Computed values

H-covered Si(110), reaction H* + H* → H2(g) (recombinative desorption) at two bonded surface atoms (Si-H and Si-H), 1.25 nm² cell; r2SCAN+rVV10; zero-point energy correction to the activation energy: -0.11 eV; zero-point energy correction to the reaction energy to the separated products: -0.16 eV
α-cristobalite SiO2(101) with 4.9 single silanols per nm², reaction O-AlCl2* + H2O → O-AlCl(OH)* + HCl (co-reactant's ligand exchange; following O-H* + AlCl3 → O-AlCl2* + HCl; the grafted Al is bonded to one O and one OH of the surface), 1.63 nm² cell; r2SCAN+rVV10; ZPE correction to the activation barrier, relative to the adsorbed state: 0.00 eV; ZPE correction to the apparent activation barrier, measured from the separated reactants: 0.07 eV; ZPE contribution to the adsorption energy of the precursor state before reaction: 0.06 eV; ZPE(separated products) − ZPE(separated reactants): -0.06 eV